F on O's site in amorphous InGaZnO4 (cooled at 3 K/ps), at an O site originally bonded to Zn at 1.99 Å, In at 2.03 Å, In at 2.05 Å; HSE06 (relaxed in HSE06) (remark: a learned potential made the glass; not checked against measurements; one site in one model); Fermi level, counted upwards from the conduction band minimum, at which the ion takes two electrons and parts into a neutral O vacancy and a distant ion (charge +1): 0.27 eV
O-site Cl dopant in amorphous InGaZnO (In/Ga/Zn = 5/1/6), at an O position whose bonds to Zn were 1.91, 1.93, 1.94 and 1.98 Å long before the defect was created; HSE (remark: a learned potential made the glass; not checked against measurements; one site in one model); Fermi level, counted upwards from the conduction band minimum, at which the ion takes two electrons and parts into a neutral O vacancy and a distant ion (charge +1): 0.51 eV
O-site Cl dopant in amorphous InGaZnO (In/Ga/Zn = 2/3/1), on a threefold-coordinated O site with Ga (1.84, 1.87 Å) and In (2.07 Å) neighbors in the pristine host; DD-PBE0 (remark: a learned potential made the glass; not checked against measurements; one site in one model; includes a lasting rearrangement of the glass); Fermi level, counted upwards from the conduction band minimum, at which the ion takes two electrons and parts into a neutral O vacancy and a distant ion (charge +1): -0.45 eV
O-site Cl dopant in amorphous InGaZnO (In/Ga/Zn = 2/1/1), O site originally coordinated by Ga (1.84 Å), Zn (1.86 Å) and In (2.14 Å); HSE (remark: a learned potential made the glass; not checked against measurements; one site in one model; includes a lasting rearrangement of the glass); Fermi level, counted upwards from the conduction band minimum, at which the ion takes two electrons and parts into a neutral O vacancy and a distant ion (charge +1): 0.69 eV
O-site Cl in amorphous In-Ga mixed oxide ([In]:[Ga] = 1:2), at an O position whose bonds to Ga were 1.88, 1.94, 2.03 and 2.07 Å long before the defect was created; HSE (remark: a learned potential made the glass; not checked against measurements; one site in one model; includes a lasting rearrangement of the glass); Fermi level, counted upwards from the conduction band minimum, at which the ion takes two electrons and parts into a neutral O vacancy and a distant ion (charge +1): 0.09 eV
O-site Cl dopant in amorphous InGaZnO (In/Ga/Zn = 1/3/2), on the oxygen site formerly bound to gallium at 1.79 Å, zinc at 1.94 and 2.10 Å and indium at 2.41 Å; HSE06 (relaxed in HSE06) (remark: a learned potential made the glass; not checked against measurements; one site in one model; includes a lasting rearrangement of the glass); Fermi level, counted upwards from the conduction band minimum, at which the ion takes two electrons and parts into a neutral O vacancy and a distant ion (charge +1): -0.35 eV
O-site F in amorphous Ga-Zn mixed oxide ([Ga]:[Zn] = 5:1), on a threefold-coordinated O site with Ga (1.81, 1.84 Å) and Zn (2.08 Å) neighbors in the pristine host; HSE (remark: a learned potential made the glass; not checked against measurements; one site in one model); Fermi level, counted upwards from the conduction band minimum, at which the ion takes two electrons and parts into a neutral O vacancy and a distant ion (charge +1): -0.32 eV
F on O's site in amorphous In-Ga-Zn oxide (In:Ga:Zn = 2:1:3), at an O site originally bonded to Zn at 1.88 Å, Zn at 1.92 Å, In at 2.04 Å; HSE06 (relaxed in HSE06) (remark: a learned potential made the glass; not checked against measurements; one site in one model; includes a lasting rearrangement of the glass); Fermi level, counted upwards from the conduction band minimum, at which the ion takes two electrons and parts into a neutral O vacancy and a distant ion (charge +1): 0.70 eV
O-site F dopant in amorphous InGaZnO (In/Ga/Zn = 1/1/4), at an O site with original Zn–O bonds of 1.97 and 1.97 Å and In–O bonds of 2.08 and 2.48 Å; DD-PBE0 (remark: a learned potential made the glass; not checked against measurements; one site in one model); Fermi level, counted upwards from the conduction band minimum, at which the ion takes two electrons and parts into a neutral O vacancy and a distant ion (charge +1): 0.08 eV